DFT results

crystal  space group  case  functional  remark  result
IGZO  P2/m, #10  V_In-W_In pair, Ga and Zn ordered in rows, charge +2, spin 1, on the In site with 6 O at a mean 2.19 Å and the In site with 6 O at a mean 2.19 Å, about C2 symmetry  HSE06  -  total spin population on the Ga atoms 0.00 electrons; total spin population on the In atoms -0.02 electrons; total spin population on the O atoms 2.00 electrons; total spin population on the W atoms 0.00 electrons; total spin population on the Zn atoms 0.02 electrons
MgO  Fm-3m  N on O's site, neutral, 1 unpaired electron, 1e20 defects/cm³  PBEsol (partly with r2SCAN force constants) + T-matrix and Boltzmann transport  the same calculation in r2SCAN missed its lab check; leaves out scattering by the defect's spin or reorientation; the change in the bonds probably reaches beyond the atoms calculated; sensitive to a small gap between the defect's levels  relative lowering of the 300 K lattice thermal conductivity 16 %; defect contribution to the thermal resistivity at 300 K 3.5 m K/kW
gas-phase reaction SiH₄ + HI → SiH₃I + H₂  -  -  PBE0-D3(BJ)//ωB97X-D3(BJ)  -  reaction enthalpy ΔH_r (298 K) -65.4 kJ/mol
non-crystalline In–Ga–Zn oxide with [In]:[Ga]:[Zn] = 1:1:4  -  Zn atom (bonded to 5 O; 3.97 Å from the defect) at interstitial H (charge +1; as a hydroxyl; nearest metals Ga at 2.5 Å, Zn at 2.5 Å, Zn at 2.6 Å, Zn at 2.7 Å and In at 2.8 Å)  LAK on r2SCAN geometries  such values missed their lab check; a learned potential made the glass  zinc-67 quadrupolar coupling C_Q -7.9 MHz
regular Si-Si bond with added H near the interface of SiO2 on Si(001)  -  0.2 Å into the a-SiO₂ from interface 2  HISS  one site in one model; the passivant doesn't stay bonded at the defect; not checked against measurements  dissociation energy to release a free H atom with the Fermi level at the CBM of Si (positive if bound) 1.39 eV
MoO₂Cl₂* on Mo(321)  -  -  detailed balance with unit sticking on r2SCAN+rVV10//rev-vdW-DF2  the same calculation in rev-vdW-DF2 missed its lab check on binding energies; some starts fell apart, so it may be short-lived  log10 k_des (s⁻¹) at 200 °C -53.6; log10 k_des (s⁻¹) at 300 °C -41.1; log10 k_des (s⁻¹) at 400 °C -32.3
AlN (wurtzite), Sc content 25% of cation sites  -  biaxially strained (-3%) (0001) film, single Al₃₆Sc₁₂N₄₈ SQS, coherent polarization reversal through the layered hexagonal phase  PBEsol  not checked against measurements  polarisation switching barrier 482.7 meV per formula unit; total energy change on polarization reversal with the dopant configuration frozen 3.3 meV per formula unit
a Si dangling bond (backed by three Si) with added H near the interface of Al2O3 on Si(001)  -  0.9 Å into the Si from interface 1, the upper (001) face of Si against Al2O3  r²SCAN  one site in one model; shallow levels aren't counted; a lower structure may be missing  charge state of lowest formation energy over the whole Si band gap 0.00 e
pristine W(110)  -  one impact of a neutral 25 eV Ar atom, normal incidence, impact parameters 0.87 Å to top-layer W and 0.84 Å to W at depth 2.1 Å, slab at 0 K, depth measured from the topmost host atom, positive inward  r2SCAN molecular dynamics  one trajectory, not a mean  projectile depth at 36.6 fs -1.12 Å; projectile depth at 45.7 fs -1.28 Å; projectile depth at 62.5 fs -2.12 Å; projectile depth at 77.8 fs -3.10 Å; projectile depth at 85.4 fs -3.59 Å; projectile depth at 100.5 fs -4.58 Å
β-Si₃N₄(0001) with 6.0 × 10¹⁴ cm⁻² OH and 6.0 × 10¹⁴ cm⁻² NH  -  reaction C4H12NSi* + H2O → C4H13NOSi + H* at a full inhibitor layer of bis(dimethylamino)dimethylsilane (bound by SiMe2(NMe2)2 + H* → SiC4H12N* + C2H7N; 2.0 per nm²), simulation cell cross-section 1.50 nm²  HSE06-D3(BJ)//r2SCAN+rVV10  r2SCAN+rVV10 missed its lab check on layers' densities and losses; the slab has a lower form  reaction barrier from the adsorbed state 1.59 eV; ΔE‡ relative to the separated reactants 1.22 eV; adsorbed-product state energy with respect to the isolated reactants -0.28 eV; reaction energy including product desorption, relative to the separated reactants 0.77 eV; desorption energy of the gaseous by-product 1.05 eV
surface reaction CH₂NH* → CH₂N* + H* on the Al-terminated γ-TiAl(110) surface  -  -  r2SCAN+rVV10//rev-vdW-DF2  the same calculation in rev-vdW-DF2 missed its lab check; the slab's lower magnetic state isn't used  E_a from the adsorbed reactant 0.58 eV; E_TS − E(gas-phase reactant) -1.18 eV
gas-phase protolytic ligand exchange between MoCl₄ and (CH₃)₃CNH₂ forming Mo((CH₃)₃CNH)Cl₃ and HCl  -  -  ωB97X-D3(BJ)  -  entropy change of the reaction at 298 K and 1 bar -15.2 J/(mol K); ZPE contribution to the enthalpy of reaction -12.6 kJ/mol